First-principles data

Formula & System & Theory & Remark & Shortest distance from the molecule's Ta to the surface's W [Å] & Shortest distance from the molecule's N to the surface's W [Å] & Height of the precursor's Ta above the undisturbed layer's top heavy atom [Å] & Net Bader charge of the adsorbed molecule [e] \\
\hline
clean W(110) & (tert-butylimido)tris(dimethylamido)tantalum adsorbed on a full inhibitor layer of butanethiol (bound by BuSH → C4H9* + S* + ½ H2; 2.7 per nm²), less one molecule per cell,, 1.48 nm² cell & r2SCAN+rVV10 & the inhibitors move aside, over an unknown barrier & 3.28 & 2.24 & -1.6 & -0.25 \\